{"compound": "C8H12CuN6O4", "space_group": "P-1, triclinic", "method": "r²SCAN+rVV10 shifted to the HSE06 gap", "refractive index at 589 nm (at 39° from b)": 1.65, "refractive index at 589 nm (at 39° from c)": 1.71, "refractive index at 589 nm (at 15° from a)": 1.82}
{"compound": "ZrPO4F", "space_group": "C2/c, monoclinic", "method": "r²SCAN shifted to the HSE06 gap", "refractive index at 589 nm (at 57° from a)": 1.64, "refractive index at 589 nm (along b)": 1.72, "refractive index at 589 nm (at 30° from c)": 1.74}
{"compound": "FrAm(SeO4)2", "space_group": "P-1", "method": "r²SCAN shifted to the HSE06 gap", "refractive index at 589 nm (at 9° from a)": 1.62, "refractive index at 589 nm (at 35° from b)": 1.63, "refractive index at 589 nm (at 19° from c)": 1.64}
{"compound": "VMnNaCl6", "space_group": "P-31c, trigonal", "method": "r²SCAN+U shifted to the HSE06 gap", "refractive index at 589 nm (across c)": 1.88, "refractive index at 589 nm (along c)": 1.82}
{"compound": "TlSbS2O8", "space_group": "P-3, trigonal", "method": "r²SCAN shifted to the HSE06 gap", "refractive index at 589 nm (across c)": 1.86, "refractive index at 589 nm (along c)": 1.89}
{"compound": "Rb2HfS3", "space_group": "Cmcm", "method": "r²SCAN+rVV10 shifted to the HSE06 gap", "refractive index at 589 nm (along a)": 2.09, "refractive index at 589 nm (along b)": 2.13, "refractive index at 589 nm (along c)": 2.31}
{"compound": "Y2SrO4", "space_group": "Cmcm, orthorhombic", "method": "r²SCAN shifted to the HSE06 gap", "refractive index at 589 nm (along a)": 1.95, "refractive index at 589 nm (along b)": 1.94, "refractive index at 589 nm (along c)": 1.90}
{"compound": "MoNa4O5", "space_group": "P-1, triclinic", "method": "r²SCAN shifted to the HSE06 gap", "refractive index at 589 nm (at 15° from b)": 1.90, "refractive index at 589 nm (at 29° from c)": 1.90, "refractive index at 589 nm (at 39° from a)": 2.01}
{"compound": "Ba4RbSb3O", "space_group": "I4/mcm, tetragonal", "method": "r²SCAN+rVV10 shifted to the HSE06 gap", "refractive index at 589 nm (across c)": 3.31, "refractive index at 589 nm (along c)": 3.18}
{"compound": "Al2CaBa2As4", "space_group": "C2/m, monoclinic", "method": "r²SCAN+rVV10 shifted to the HSE06 gap", "refractive index at 589 nm (along b)": 3.32, "refractive index at 589 nm (at 19° from a)": 3.62, "refractive index at 589 nm (at 38° from c)": 3.95}
{"compound": "Mo2PrCsO8", "space_group": "Pccm, orthorhombic", "method": "r²SCAN shifted to the HSE06 gap", "refractive index at 589 nm (along a)": 2.00, "refractive index at 589 nm (along b)": 1.99, "refractive index at 589 nm (along c)": 1.96}
{"compound": "C9H7N3", "space_group": "P-1", "method": "r²SCAN+rVV10 shifted to the HSE06 gap", "refractive index at 589 nm (at 31° from a)": 1.53, "refractive index at 589 nm (at 52° from c)": 1.94, "refractive index at 589 nm (at 30° from b)": 2.80}
{"compound": "Ni5Na4O10", "space_group": "P-1, triclinic", "method": "r²SCAN+U shifted to the HSE06 gap", "refractive index at 589 nm (at 28° from b)": 2.36, "refractive index at 589 nm (at 50° from a)": 3.09, "refractive index at 589 nm (at 40° from a)": 3.24}
{"compound": "NbSc2LiN4", "space_group": "Fmm2, orthorhombic", "method": "r²SCAN shifted to the HSE06 gap", "refractive index at 589 nm (along a)": 3.36, "refractive index at 589 nm (along b)": 3.10, "refractive index at 589 nm (along c)": 3.17}
{"compound": "KAgS2O7", "space_group": "P-1", "method": "r²SCAN shifted to the HSE06 gap", "refractive index at 589 nm (nearly perpendicular to the ab plane)": 1.62, "refractive index at 589 nm (at 12° from b)": 1.63, "refractive index at 589 nm (at 19° from a)": 1.64}
{"compound": "ZrIn2F11", "space_group": "Ibam, orthorhombic", "method": "r²SCAN shifted to the HSE06 gap", "refractive index at 589 nm (along a)": 1.58, "refractive index at 589 nm (along b)": 1.87, "refractive index at 589 nm (along c)": 1.49}
{"compound": "HgSO4·3H2O", "space_group": "Cc, monoclinic", "method": "r²SCAN+rVV10 shifted to the HSE06 gap", "refractive index at 589 nm (at 18° from a)": 1.64, "refractive index at 589 nm (along b)": 1.65, "refractive index at 589 nm (at 21° from c)": 1.66}
{"compound": "CoCeTlF6", "space_group": "P-31c, trigonal", "method": "r²SCAN+U shifted to the HSE06 gap", "refractive index at 589 nm (across c)": 1.55, "refractive index at 589 nm (along c)": 1.52}
{"compound": "Na2TiSb2S6", "space_group": "C2/m", "method": "r²SCAN shifted to the HSE06 gap", "refractive index at 589 nm (along a)": 1.54, "refractive index at 589 nm (along b)": 1.65, "refractive index at 589 nm (perpendicular to the ab plane)": 2.77}
{"compound": "NiSnB2O6", "space_group": "R-3, rhombohedral", "method": "r²SCAN+U shifted to the HSE06 gap", "refractive index at 589 nm (across c)": 1.88, "refractive index at 589 nm (along c)": 1.79}
{"compound": "AgHoSe2", "space_group": "P212121, orthorhombic", "method": "r²SCAN shifted to the HSE06 gap", "refractive index at 589 nm (along a)": 2.93, "refractive index at 589 nm (along b)": 3.03, "refractive index at 589 nm (along c)": 3.02}
{"compound": "SnSr2SeS3", "space_group": "Ama2, orthorhombic", "method": "r²SCAN+rVV10 shifted to the HSE06 gap", "refractive index at 589 nm (along a)": 2.37, "refractive index at 589 nm (along b)": 2.41, "refractive index at 589 nm (along c)": 2.42}
{"compound": "VTlCl2F", "space_group": "P4/mmm, tetragonal", "method": "r²SCAN+U shifted to the HSE06 gap", "refractive index at 589 nm (across c)": 2.04, "refractive index at 589 nm (along c)": 2.00}
{"compound": "Ag3NaF6", "space_group": "Amm2, orthorhombic", "method": "r²SCAN shifted to the HSE06 gap", "refractive index at 589 nm (along a)": 1.50, "refractive index at 589 nm (along b)": 1.22, "refractive index at 589 nm (along c)": 1.27}